Computed values

crystal; system; theory; result
TS3 structure for aqueous HF2⁻ cleavage of the Si-Si bond of the silicon cluster model SiH(SiH3)2-SiH3; "2 further explicit waters, etchant at 1 mol/L, associative path; at this point: H transfer"; ωB97M-V/SMD//B3LYP-D4; "WBI of the Si–Si bond to the leaving group 0.05; net atomic charge of the silicon centre from intrinsic atomic orbitals 0.67 e; IAO charge q(Si) of the leaving atom 0.06 e"
first intermediate in the aqueous oxidation of the Si-Si bond of Si(OH)3-Si(SiH3)3 (a cluster model of silicon) by peracetic acid; "3 further explicit waters, etchant at 1 mol/L, multistep oxidation; at this point: adduct"; ωB97M-V/SMD//B3LYP-D4; "WBI of the Si–Si bond to the leaving group 0.79; net atomic charge of the silicon centre from intrinsic atomic orbitals 1.56 e; IAO charge q(Si) of the leaving atom -0.26 e"
first transition state in the aqueous oxidation of the Si-Si bond of SiH(OSiH3)(SiH3)-SiH3 (a cluster model of silicon's native oxide) by H2O2 with HF; "3 further explicit waters, etchant at 1 mol/L, its parts already together, multistep oxidation; at this point: Si-O forms and 2 H transfers"; ωB97M-V/SMD//B3LYP-D4; "WBI of the Si–Si bond to the leaving group 0.96; net atomic charge of the silicon centre from intrinsic atomic orbitals 0.66 e; IAO charge q(Si) of the leaving atom 0.34 e; Si-O WBO (bond being formed) 0.31"
intermediate 1 in the cleavage of the Si-Si bond of SiH2(SiH3)-SiH3, a cluster model of silicon, by F⁻ in water; "6 further explicit waters, etchant at 1 mol/L, associative path; at this point: adduct"; ωB97M-V/SMD//B3LYP-D4; "WBI of the Si–Si bond to the leaving group 0.86; net atomic charge of the silicon centre from intrinsic atomic orbitals 0.45 e; IAO charge q(Si) of the leaving atom 0.22 e; Wiberg bond index (WBI) for the new Si-F bond 0.22"
the second transition state in the aqueous cleavage of the Si-Si bond of Si(OH)3-SiH2SiH3 (a cluster model of silicon) by HF; "3 further explicit waters, etchant at 1 mol/L, associative path; at this point: Si-Si breaks"; ωB97M-V/SMD//B3LYP-D4; "WBI of the Si–Si bond to the leaving group 0.19; net atomic charge of the silicon centre from intrinsic atomic orbitals 1.94 e; IAO charge q(Si) of the leaving atom -0.36 e"
first intermediate in the aqueous cleavage of the Si-Si bond of SiH(SiH3)(OH)-SiH3 (a cluster model of silicon) by OH⁻ with N(CH3)4⁺; "3 further explicit waters, etchant at 1 mol/L, its parts already together, associative path; at this point: adduct"; ωB97M-V/SMD//B3LYP-D4; "WBI of the Si–Si bond to the leaving group 0.94; net atomic charge of the silicon centre from intrinsic atomic orbitals 0.74 e; IAO charge q(Si) of the leaving atom 0.32 e"
initial TS of Si–Si bond oxidation in SiHF2–SiH3 (silicon cluster model) by H2SO5 in aqueous solution; "3 further explicit waters, etchant at 1 mol/L, its parts already together, multistep oxidation; at this point: Si-O forms and H transfer"; ωB97M-V/SMD//B3LYP-D4; "WBI of the Si–Si bond to the leaving group 0.90; net atomic charge of the silicon centre from intrinsic atomic orbitals 1.32 e; IAO charge q(Si) of the leaving atom 0.31 e; Si-O WBO (bond being formed) 0.37"
first intermediate in the aqueous cleavage of the Si-Si bond of Si(OH)3-Si(GeH3)3 (a cluster model of SiGe) by HF; "3 further explicit waters, etchant at 1 mol/L, associative path; at this point: adduct"; ωB97M-V/SMD//B3LYP-D4; "WBI of the Si–Si bond to the leaving group 0.83; net atomic charge of the silicon centre from intrinsic atomic orbitals 1.61 e; IAO charge q(Si) of the leaving atom -0.14 e; Wiberg bond index (WBI) for the new Si-F bond 0.45"
intermediate in the aqueous cleavage of the Si-Si bond of SiH-Si under the dimer of a nine-atom cage cut from Si(100) and capped with H (a cluster model of silicon) by HF2⁻; "3 further explicit waters, etchant at 1 mol/L, associative path; at this point: adduct"; ωB97M-V/SMD//B3LYP-D4; "WBI of the Si–Si bond to the leaving group 0.81; net atomic charge of the silicon centre from intrinsic atomic orbitals 0.36 e; IAO charge q(Si) of the leaving atom 0.06 e; Wiberg bond index (WBI) for the new Si-F bond 0.25"
the second intermediate in the aqueous cleavage of the Si-Si bond of Si(OH)-Si at a corner of a ten-atom cage cut from silicon and capped with H, as on a (111) face (a cluster model of silicon) by NH2O⁻; "3 further explicit waters, etchant at 1 mol/L, associative path; at this point: with the bond broken and a new group on the center"; ωB97M-V/SMD//B3LYP-D4; "WBI of the Si–Si bond to the leaving group 0.27; net atomic charge of the silicon centre from intrinsic atomic orbitals 0.99 e; IAO charge q(Si) of the leaving atom -0.23 e"
second transition state in the aqueous oxidation of the Si-Si bond of Si(OH)3-SiH2CH3 (a cluster model of carbon-doped silicon) by peracetic acid; "3 further explicit waters, etchant at 1 mol/L, multistep oxidation; at this point: H transfer"; ωB97M-V/SMD//B3LYP-D4; "WBI of the Si–Si bond to the leaving group 0.83; net atomic charge of the silicon centre from intrinsic atomic orbitals 1.50 e; IAO charge q(Si) of the leaving atom 0.53 e"
intermediate in the aqueous cleavage of the Si-Si bond of SiF2-Si on an edge of a ten-atom cage cut from silicon and capped with H, as on a (100) face (a cluster model of silicon) by water (helped by H3PO4); "3 further explicit waters, etchant at 1 mol/L, associative path; at this point: adduct"; ωB97M-V/SMD//B3LYP-D4; "WBI of the Si–Si bond to the leaving group 0.90; net atomic charge of the silicon centre from intrinsic atomic orbitals 1.20 e; IAO charge q(Si) of the leaving atom -0.02 e; Wiberg bond index (WBI) for the new Si-O bond 0.67"
the first intermediate in the aqueous cleavage of the Si-Si bond of SiH(OSiH3)(SiH3)-SiH3 (a cluster model of silicon's native oxide) by OH⁻ with N(CH3)4⁺; "3 further explicit waters, etchant at 1 mol/L, its parts already together, associative path; at this point: adduct"; ωB97M-V/SMD//B3LYP-D4; "WBI of the Si–Si bond to the leaving group 0.94; net atomic charge of the silicon centre from intrinsic atomic orbitals 0.71 e; IAO charge q(Si) of the leaving atom 0.32 e"
TS-1 of Si-Si bond breaking by the F⁻ anion in the silicon model cluster Si(SiH3)(OH)2-SiH3 in aqueous solution; "6 further explicit waters, etchant at 1 mol/L, associative path; at this point: Si-F forms"; ωB97M-V/SMD//B3LYP-D4; "WBI of the Si–Si bond to the leaving group 0.87; net atomic charge of the silicon centre from intrinsic atomic orbitals 1.12 e; IAO charge q(Si) of the leaving atom 0.26 e; Si-F WBO (bond being formed) 0.21"
intermediate in the aqueous oxidation of the Si-Si bond of SiH(SiH3)2-SiH3 (a cluster model of silicon) by HO2⁻; "1 further explicit water, etchant at 1 mol/L, multistep oxidation; at this point: with the bond whole"; ωB97M-V/SMD//B3LYP-D4; "WBI of the Si–Si bond to the leaving group 0.89; net atomic charge of the silicon centre from intrinsic atomic orbitals -0.04 e; IAO charge q(Si) of the leaving atom 0.57 e"
the first transition state in the aqueous cleavage of the Si-Si bond of Si(OH)3-SiH2SiH3 (a cluster model of silicon) by F⁻; "3 further explicit waters, etchant at 1 mol/L, associative path; at this point: Si-F forms"; ωB97M-V/SMD//B3LYP-D4; "WBI of the Si–Si bond to the leaving group 0.86; net atomic charge of the silicon centre from intrinsic atomic orbitals 1.56 e; IAO charge q(Si) of the leaving atom 0.10 e; Si-F WBO (bond being formed) 0.21"